Computed values

With Boltzmann equation in r²SCAN, we obtain for CrWO4 (C2/m) (temperature: 300) an average phonon broadening relative to mode frequency at 300 K from the BTE with the r2SCAN functional of 0.79 % and a fraction of the phonon thermal conductivity carried by interband tunneling at 300 K (r2SCAN BTE) of 1.04 %.
Calculations on the (0001) surface of Bi2SnTe4 (R-3m) with r²SCAN+rVV10 yield an E_surf of 0.15 J/m².
With Boltzmann equation in r²SCAN, we obtain for Cu3Au3Ta2Se8 (R3m) (temperature: 300) an average phonon broadening relative to mode frequency at 300 K from the BTE with the r2SCAN functional of 5.32 % and a fraction of the phonon thermal conductivity carried by interband tunneling at 300 K (r2SCAN BTE) of 19.55 %.
Calculations on BaSiI (I-42m) with DFT (r2SCAN) yield a volume of 40.2 Å^3/atom.
Calculations on V2BN (Cmcm) with DFT (r2SCAN) yield a volume of 8.8 Å^3/atom.
With DFT (r2SCAN), we obtain for Sc3MgN (Pm-3m) a volume of 18.5 Å^3/atom.
Calculations on Fe4AlSi3 (R-3m) with DFT (r2SCAN) yield a magnetic moment of 0.00 μB per atom.
Calculations on the (0001) surface of 1T-HfSe2 (P-3m1) with r²SCAN+rVV10 yield an E_surf of 0.16 J/m².